Calculated properties

## zirconium diboride [P6/mmm], AlB2-type structure, in tension along [10-10], other stresses relaxed
DFT-PBEsol results
remark: not checked against measurements
nominal tensile strain at the stress maximum: 11.2 %

## ZrN [Fm-3m], in tension along [111], other stresses relaxed
DFT-r2SCAN results
remark: not checked against measurements; in r2SCAN an instability sets in before the peak
nominal tensile strain at the stress maximum: 42.5 %

## silicon [P6$_3$/mmc], hexagonal-diamond structure, in tension along [10-10], other stresses relaxed
DFT-PBEsol results
remark: not checked against measurements
nominal tensile strain at the stress maximum: 20 %

## rhenium [P6$_3$/mmc], in tension along [10-10], other stresses relaxed
DFT-r2SCAN results
remark: not checked against measurements; in r2SCAN the structure is unstable, or nearly so, even before it's strained; earlier instabilities weren't tested
nominal tensile strain at the stress maximum: 25 %

## zinc sulfide [P6$_3$mc], wurtzite structure, in tension along [2-1-10], other stresses relaxed
DFT-r2SCAN results
remark: not checked against measurements
nominal tensile strain at the stress maximum: 25 %

## gallium nitride [F$\bar{4}$3m], in tension along [110], other stresses relaxed
DFT-r2SCAN results
remark: not checked against measurements
nominal tensile strain at the stress maximum: 27.5 %

## boron nitride [P6$_3$/mmc], layered hexagonal structure, in tension along [2-1-10], other stresses relaxed
r2SCAN+rVV10 results
remark: not checked against measurements; in r2SCAN+rVV10 an instability sets in before the peak
nominal tensile strain at the stress maximum: 37.5 %

## GaSb [F-43m], in tension along [111], other stresses relaxed
DFT-PBEsol results
remark: not checked against measurements; in r2SCAN an instability sets in before the peak
nominal tensile strain at the stress maximum: 17.5 %

## NaCl [Fm-3m], in tension along [100], other stresses relaxed
RPBE results
remark: not checked against measurements; in r2SCAN an instability sets in before the peak
nominal tensile strain at the stress maximum: 14.4 %